Calculated properties

- NbTe (space group No. 194): DFT (LDA) energy of formation -0.20 eV/atom
- Al₂PtRh (space group No. 119): RPA@r²SCAN energy of formation -0.86 eV/atom